Relaxed structures from a DFT study of SiH2Cl adsorbed on Si-terminated C54-TiSi2(111) precovered with 5.9 I per nm²

They can include metastable forms and reference structures, such as a clean host or a free molecule. Learned potentials proposed many of the starting structures, and made any amorphous part.

A slab (ClH2I8Si49Ti24), relaxed in rev-vdW-DF2 with the first 30 atoms held:
84
Lattice="11.8869 0 0 -3.2621 11.4608 0 0 0 25" pbc="T T F"
Si 0.07 2.651 6
Si 6.014 2.651 6
Si 2.945 6.471 6
Si 8.889 6.471 6
Si -0.123 10.292 6
Si 5.82 10.292 6
Si 3.042 1.896 6.934
Si 8.986 1.896 6.934
Si -0.026 5.716 6.934
Si 5.917 5.716 6.934
Si 2.849 9.536 6.934
Si 8.792 9.536 6.934
Ti 5.072 0.384 7.256
Ti 11.016 0.384 7.256
Ti 2.004 4.204 7.256
Ti 7.947 4.204 7.256
Ti -1.065 8.024 7.256
Ti 4.879 8.024 7.256
Ti -0.968 3.448 8.19
Ti 4.975 3.448 8.19
Ti 1.907 7.269 8.19
Ti 7.85 7.269 8.19
Ti -1.162 11.089 8.19
Ti 4.782 11.089 8.19
Si 1.062 1.936 8.512
Si 7.005 1.936 8.512
Si 3.937 5.757 8.512
Si 9.88 5.757 8.512
Si 0.868 9.577 8.512
Si 6.812 9.577 8.512
Si 3.958 1.22 9.425
Si 9.923 1.209 9.433
Si 0.905 5.037 9.448
Si 6.843 5.029 9.43
Si -2.162 8.866 9.441
Si 3.79 8.855 9.441
Si 2.93 3.466 9.726
Si 8.825 3.459 9.707
Si -0.179 7.299 9.708
Si 5.803 7.268 9.725
Si 2.683 11.116 9.705
Si 8.674 11.097 9.72
Si -0.035 2.732 10.502
Si 2.893 6.555 10.521
Si 5.745 10.35 10.497
Si 5.924 2.638 10.633
Si 8.78 6.511 10.57
Si -0.202 10.322 10.642
Ti 1.951 1.147 11.09
Ti 7.984 1.138 11.085
Ti -1.075 5.006 11.144
Ti 4.877 4.951 11.104
Ti 1.826 8.805 11.066
Ti 7.731 8.777 11.104
Ti 4.978 0.385 11.974
Ti 10.93 0.406 11.957
Ti 7.821 4.141 11.974
Ti 1.913 4.232 11.965
Ti 4.836 8.019 11.985
Ti -1.085 8.076 11.973
Si 3.832 2.637 12.144
Si 0.888 6.514 12.149
Si 9.849 2.692 12.217
Si 6.817 6.478 12.191
Si -2.265 10.289 12.166
Si 3.713 10.314 12.198
Si 6.07 10.076 12.84
Si 0.305 2.434 12.852
Si 3.264 6.189 12.862
Si 9.128 6.248 13.018
Si 5.845 3.063 13.235
Si -0.257 10.823 13.245
I 0.324 7.806 14.482
I 3 11.403 14.569
I 8.933 3.55 14.676
I 1.312 3.735 14.84
I 7.207 11.259 14.85
I 4.299 7.481 14.864
Si 8.683 7.126 15.205
H 8.844 8.608 15.158
H 7.26 6.75 15.467
I 5.206 3.555 15.667
I -0.817 11.321 15.691
Cl 9.763 6.473 16.864

A slab (ClH2I8Si49Ti24), relaxed in rev-vdW-DF2 with the first 30 atoms held:
84
Lattice="11.8869 0 0 -3.2621 11.4608 0 0 0 25" pbc="T T F"
Si 0.07 2.651 6
Si 6.014 2.651 6
Si 2.945 6.471 6
Si 8.889 6.471 6
Si -0.123 10.292 6
Si 5.82 10.292 6
Si 3.042 1.896 6.934
Si 8.986 1.896 6.934
Si -0.026 5.716 6.934
Si 5.917 5.716 6.934
Si 2.849 9.536 6.934
Si 8.792 9.536 6.934
Ti 5.072 0.384 7.256
Ti 11.016 0.384 7.256
Ti 2.004 4.204 7.256
Ti 7.947 4.204 7.256
Ti -1.065 8.024 7.256
Ti 4.879 8.024 7.256
Ti -0.968 3.448 8.19
Ti 4.975 3.448 8.19
Ti 1.907 7.269 8.19
Ti 7.85 7.269 8.19
Ti -1.162 11.089 8.19
Ti 4.782 11.089 8.19
Si 1.062 1.936 8.512
Si 7.005 1.936 8.512
Si 3.937 5.757 8.512
Si 9.88 5.757 8.512
Si 0.868 9.577 8.512
Si 6.812 9.577 8.512
Si 3.959 1.22 9.427
Si 9.918 1.206 9.433
Si 0.904 5.033 9.448
Si 6.842 5.025 9.422
Si -2.162 8.864 9.443
Si 3.789 8.858 9.442
Si 2.929 3.464 9.725
Si 8.824 3.458 9.716
Si -0.179 7.301 9.696
Si 5.805 7.266 9.726
Si 2.684 11.114 9.706
Si 8.673 11.096 9.718
Si -0.048 2.725 10.503
Si 2.914 6.572 10.534
Si 5.742 10.344 10.495
Si 5.935 2.637 10.631
Si 8.768 6.509 10.562
Si -0.199 10.328 10.652
Ti 7.99 1.133 11.096
Ti 1.944 1.152 11.081
Ti 4.886 4.947 11.1
Ti -1.09 5 11.136
Ti 1.819 8.804 11.067
Ti 7.731 8.777 11.105
Ti 4.986 0.4 11.972
Ti 10.926 0.394 11.954
Ti 1.91 4.218 11.969
Ti 7.827 4.154 11.989
Ti 4.828 8.013 11.979
Ti -1.082 8.072 11.959
Si 3.828 2.633 12.134
Si 0.893 6.484 12.067
Si 6.811 6.485 12.212
Si -2.252 10.289 12.168
Si 3.703 10.305 12.194
Si 9.843 2.683 12.252
Si 0.307 2.415 12.85
Si 6.058 10.073 12.839
Si 3.287 6.134 12.865
Si 9.116 6.286 12.99
Si 5.842 3.051 13.227
Si -0.274 10.914 13.251
I 0.526 7.96 14.348
I 3.017 11.401 14.566
I 8.911 3.48 14.696
I 1.253 3.773 14.839
I 4.286 7.459 14.833
I 7.278 11.15 14.855
Si 9.255 7.101 15.255
H 9.396 8.583 15.275
I 5.149 3.505 15.65
I -0.798 11.401 15.706
H -1.545 6.424 16.015
Cl 7.486 6.682 16.264

A slab (ClH2I8Si49Ti24), relaxed in rev-vdW-DF2 with the first 30 atoms held:
84
Lattice="11.8869 0 0 -3.2621 11.4608 0 0 0 25" pbc="T T F"
Si 0.07 2.651 6
Si 6.014 2.651 6
Si 2.945 6.471 6
Si 8.889 6.471 6
Si -0.123 10.292 6
Si 5.82 10.292 6
Si 3.042 1.896 6.934
Si 8.986 1.896 6.934
Si -0.026 5.716 6.934
Si 5.917 5.716 6.934
Si 2.849 9.536 6.934
Si 8.792 9.536 6.934
Ti 5.072 0.384 7.256
Ti 11.016 0.384 7.256
Ti 2.004 4.204 7.256
Ti 7.947 4.204 7.256
Ti -1.065 8.024 7.256
Ti 4.879 8.024 7.256
Ti -0.968 3.448 8.19
Ti 4.975 3.448 8.19
Ti 1.907 7.269 8.19
Ti 7.85 7.269 8.19
Ti -1.162 11.089 8.19
Ti 4.782 11.089 8.19
Si 1.062 1.936 8.512
Si 7.005 1.936 8.512
Si 3.937 5.757 8.512
Si 9.88 5.757 8.512
Si 0.868 9.577 8.512
Si 6.812 9.577 8.512
Si 4.003 1.222 9.446
Si 9.913 1.229 9.436
Si 0.888 5.017 9.437
Si 6.861 5.052 9.439
Si -2.192 8.85 9.441
Si 3.794 8.862 9.437
Si 2.883 3.454 9.705
Si 8.867 3.469 9.733
Si -0.181 7.276 9.703
Si 5.792 7.291 9.736
Si 2.733 11.106 9.706
Si 8.636 11.12 9.72
Si 5.965 2.736 10.545
Si 2.861 6.545 10.501
Si -0.211 10.336 10.485
Si -0.006 2.66 10.647
Si 8.792 6.506 10.587
Si 5.728 10.321 10.579
Ti 2.048 1.128 11.069
Ti 7.939 1.143 11.127
Ti -1.071 4.959 11.106
Ti 4.864 4.989 11.091
Ti 1.797 8.801 11.065
Ti 7.744 8.793 11.156
Ti 4.974 0.374 11.955
Ti 10.956 0.429 11.983
Ti 1.889 4.117 11.996
Ti 7.873 4.313 11.953
Ti -1.13 7.977 11.968
Ti 4.749 8.093 11.972
Si 3.698 10.351 12.135
Si 3.903 2.659 12.228
Si 9.778 2.683 12.171
Si 0.866 6.466 12.243
Si 6.692 6.547 12.164
Si -2.214 10.308 12.207
Si 3.204 6.169 12.837
Si 0.119 10.067 12.83
Si 6.27 2.345 12.902
Si 8.829 6.763 13.143
Si 5.878 10.443 13.129
Si -0.108 3.112 13.252
H 8.111 4.43 13.94
I 0.422 0.018 14.545
Si 6.757 3.921 14.536
I 2.924 3.453 14.717
I -0.026 7.343 14.669
H 5.805 5.02 14.811
I 4.096 7.578 14.804
I 1.391 11.229 14.846
I -0.875 3.556 15.64
I 8.149 7.185 15.594
I 5.411 10.9 15.621
Cl 7.262 3.036 16.327

A slab (ClH2I8Si49Ti24), relaxed in rev-vdW-DF2 with the first 30 atoms held:
84
Lattice="11.8869 0 0 -3.2621 11.4608 0 0 0 25" pbc="T T F"
Si 0.07 2.651 6
Si 6.014 2.651 6
Si 2.945 6.471 6
Si 8.889 6.471 6
Si -0.123 10.292 6
Si 5.82 10.292 6
Si 3.042 1.896 6.934
Si 8.986 1.896 6.934
Si -0.026 5.716 6.934
Si 5.917 5.716 6.934
Si 2.849 9.536 6.934
Si 8.792 9.536 6.934
Ti 5.072 0.384 7.256
Ti 11.016 0.384 7.256
Ti 2.004 4.204 7.256
Ti 7.947 4.204 7.256
Ti -1.065 8.024 7.256
Ti 4.879 8.024 7.256
Ti -0.968 3.448 8.19
Ti 4.975 3.448 8.19
Ti 1.907 7.269 8.19
Ti 7.85 7.269 8.19
Ti -1.162 11.089 8.19
Ti 4.782 11.089 8.19
Si 1.062 1.936 8.512
Si 7.005 1.936 8.512
Si 3.937 5.757 8.512
Si 9.88 5.757 8.512
Si 0.868 9.577 8.512
Si 6.812 9.577 8.512
Si 3.958 1.22 9.425
Si 9.923 1.209 9.433
Si 0.904 5.036 9.448
Si 6.843 5.029 9.429
Si -2.162 8.866 9.441
Si 3.79 8.855 9.442
Si 2.93 3.465 9.726
Si 8.825 3.459 9.707
Si -0.178 7.3 9.707
Si 5.803 7.268 9.725
Si 2.683 11.115 9.705
Si 8.674 11.097 9.72
Si -0.035 2.732 10.502
Si 2.894 6.555 10.521
Si 5.745 10.351 10.497
Si 5.924 2.637 10.632
Si 8.781 6.512 10.57
Si -0.201 10.322 10.643
Ti 1.95 1.147 11.09
Ti 7.983 1.138 11.085
Ti -1.075 5.006 11.144
Ti 4.877 4.95 11.105
Ti 1.826 8.804 11.067
Ti 7.73 8.777 11.103
Ti 4.979 0.386 11.974
Ti 10.93 0.406 11.958
Ti 7.822 4.14 11.973
Ti 1.913 4.23 11.965
Ti 4.837 8.018 11.986
Ti -1.085 8.074 11.971
Si 3.833 2.637 12.144
Si 0.887 6.511 12.147
Si 9.851 2.692 12.216
Si 6.816 6.476 12.188
Si -2.264 10.287 12.165
Si 3.713 10.313 12.2
Si 6.071 10.074 12.839
Si 0.305 2.434 12.852
Si 3.265 6.186 12.861
Si 9.128 6.244 13.016
Si 5.849 3.058 13.234
Si -0.259 10.829 13.245
I 0.339 7.815 14.474
I 2.998 11.4 14.57
I 8.941 3.566 14.677
I 1.316 3.735 14.84
I 4.304 7.475 14.864
I 7.199 11.264 14.851
H 8.869 8.635 15.134
Si 8.689 7.156 15.191
H 7.259 6.802 15.457
I 5.21 3.551 15.667
I -0.819 11.322 15.692
Cl 9.761 6.497 16.851

A slab (ClH2I8Si49Ti24), relaxed in rev-vdW-DF2 with the first 30 atoms held:
84
Lattice="11.8869 0 0 -3.2621 11.4608 0 0 0 25" pbc="T T F"
Si 0.07 2.651 6
Si 6.014 2.651 6
Si 2.945 6.471 6
Si 8.889 6.471 6
Si -0.123 10.292 6
Si 5.82 10.292 6
Si 3.042 1.896 6.934
Si 8.986 1.896 6.934
Si -0.026 5.716 6.934
Si 5.917 5.716 6.934
Si 2.849 9.536 6.934
Si 8.792 9.536 6.934
Ti 5.072 0.384 7.256
Ti 11.016 0.384 7.256
Ti 2.004 4.204 7.256
Ti 7.947 4.204 7.256
Ti -1.065 8.024 7.256
Ti 4.879 8.024 7.256
Ti -0.968 3.448 8.19
Ti 4.975 3.448 8.19
Ti 1.907 7.269 8.19
Ti 7.85 7.269 8.19
Ti -1.162 11.089 8.19
Ti 4.782 11.089 8.19
Si 1.062 1.936 8.512
Si 7.005 1.936 8.512
Si 3.937 5.757 8.512
Si 9.88 5.757 8.512
Si 0.868 9.577 8.512
Si 6.812 9.577 8.512
Si 3.986 1.221 9.439
Si 9.89 1.205 9.441
Si 0.918 5.028 9.438
Si 6.841 5.055 9.435
Si -2.18 8.84 9.435
Si 3.798 8.869 9.439
Si 2.925 3.461 9.715
Si 8.826 3.477 9.716
Si -0.178 7.269 9.699
Si 5.796 7.294 9.749
Si 2.72 11.112 9.726
Si 8.637 11.097 9.713
Si -0.021 2.695 10.486
Si 2.872 6.553 10.521
Si -0.221 10.362 10.492
Si 5.919 2.673 10.585
Si 5.732 10.313 10.607
Si 8.813 6.475 10.656
Ti 7.939 1.146 11.147
Ti 1.987 1.156 11.077
Ti -1.013 4.957 11.104
Ti 4.872 4.966 11.119
Ti 1.784 8.812 11.061
Ti 7.766 8.771 11.105
Ti 10.939 0.334 11.987
Ti 4.945 0.457 11.971
Ti 1.924 4.213 11.972
Ti 7.876 4.242 11.989
Ti -1.153 7.95 11.963
Ti 4.778 8.13 11.995
Si 3.882 2.705 12.139
Si 3.624 10.37 12.135
Si 9.853 2.674 12.185
Si 0.877 6.507 12.243
Si 6.72 6.521 12.174
Si -2.211 10.277 12.261
Si 0.28 2.458 12.832
Si 0.136 10.001 12.821
Si 3.238 6.204 12.863
Si 6.049 2.818 13.146
Si 8.803 6.813 13.243
Si 5.72 10.609 13.18
I 9.187 3.924 14.588
I -0.153 7.275 14.693
I -3.088 11.079 14.693
I 1.594 3.562 14.844
I 3.998 7.621 14.845
I 1.09 11.328 14.802
H 7.035 8.492 15.225
Si 7.797 7.22 15.374
I 5.516 3.27 15.639
I 5.066 11.226 15.591
H 6.879 6.083 15.668
Cl 8.998 7.473 17.059

A slab (I8Si48Ti24), relaxed in rev-vdW-DF2 with the first 30 atoms held:
80
Lattice="11.8869 0 0 -3.2621 11.4608 0 0 0 25" pbc="T T F"
Si 0.07 2.651 6
Si 6.014 2.651 6
Si 2.945 6.471 6
Si 8.889 6.471 6
Si -0.123 10.292 6
Si 5.82 10.292 6
Si 3.042 1.896 6.934
Si 8.986 1.896 6.934
Si -0.026 5.716 6.934
Si 5.917 5.716 6.934
Si 2.849 9.536 6.934
Si 8.792 9.536 6.934
Ti 5.072 0.384 7.256
Ti 11.016 0.384 7.256
Ti 2.004 4.204 7.256
Ti 7.947 4.204 7.256
Ti -1.065 8.024 7.256
Ti 4.879 8.024 7.256
Ti -0.968 3.448 8.19
Ti 4.975 3.448 8.19
Ti 1.907 7.269 8.19
Ti 7.85 7.269 8.19
Ti -1.162 11.089 8.19
Ti 4.782 11.089 8.19
Si 1.062 1.936 8.512
Si 7.005 1.936 8.512
Si 3.937 5.757 8.512
Si 9.88 5.757 8.512
Si 0.868 9.577 8.512
Si 6.812 9.577 8.512
Si 3.963 1.221 9.428
Si 9.918 1.217 9.436
Si 0.895 5.036 9.445
Si 6.842 5.027 9.441
Si -2.161 8.871 9.432
Si 3.785 8.852 9.442
Si 2.924 3.462 9.726
Si 8.827 3.466 9.71
Si -0.185 7.305 9.723
Si 5.792 7.268 9.725
Si 2.683 11.116 9.71
Si 8.669 11.104 9.721
Si -0.031 2.729 10.507
Si 2.853 6.523 10.495
Si 8.763 6.501 10.508
Si 5.736 10.357 10.492
Si 5.922 2.649 10.633
Si -0.195 10.311 10.641
Ti 1.966 1.145 11.095
Ti 7.983 1.158 11.103
Ti -1.076 5 11.104
Ti 4.856 4.954 11.114
Ti 1.839 8.792 11.095
Ti 7.728 8.78 11.093
Ti 4.972 0.385 11.977
Ti 10.929 0.414 11.965
Ti 1.913 4.243 11.961
Ti 7.817 4.158 11.973
Ti 4.815 8.048 11.967
Ti -1.12 8.075 12.007
Si -2.264 10.309 12.143
Si 3.846 2.651 12.155
Si 9.855 2.713 12.234
Si 0.835 6.524 12.223
Si 6.732 6.482 12.201
Si 3.709 10.331 12.211
Si 3.19 6.29 12.846
Si 6.063 10.087 12.834
Si 0.319 2.435 12.855
Si 9.024 6.405 12.854
Si 5.888 3.013 13.241
Si -0.239 10.745 13.243
I 0.091 7.636 14.617
I 3.007 11.384 14.582
I 9.07 3.791 14.686
I 1.428 3.68 14.831
I 4.373 7.468 14.87
I 7.288 11.167 14.851
I 5.294 3.514 15.682
I -0.777 11.279 15.691
